DFT results

Q: What does HISS + one-dimensional multiphonon theory with HSE06 coupling give for selenium on the zinc site in cubic zinc(II) selenide (net spin 0 μB at charge +2 and 1 μB at charge +1) (remark: a lower electronic state was found; the carrier changes its orbital on the way; from an extrapolated curve; other routes probably dominate; such values missed their lab check badly, and real capture can be far faster)?
A: The σn (direct multiphonon, 300 K, q = +2) is 2.3e-21 cm².

Task: estimate the RPBE result for Al(111) with Mo in a quarter of its top layer (remark: the added element's arrangement is assumed).
Answer: electron work function 4.04 eV

Q: What does HSE06 on r2SCAN geometries give for InAlP2(P-4m2):C_P 6.25%, 1.4×10²¹ cm⁻³ (ordered alloy, periodic array of neutral dopants, at the undoped r2SCAN lattice, no spin-orbit coupling) (remark: this method missed its lab check)?
A: The theoretical Δ(EC − EV) on doping for the host-like band edges is -0.060 eV.

Q: What does r²SCAN give for a silver–lithium defect pair (Ag_{Zn}–Li_{i}) in wurtzite zinc(II) oxide (charge 0)?
A: The O Bader charge averaged over 2 atoms located 4.0 Å from the center of the defect is -1.28 e and the Bader effective charge of an individual Zn atom at a distance of 4.0 Å from the defect center is 1.26 e.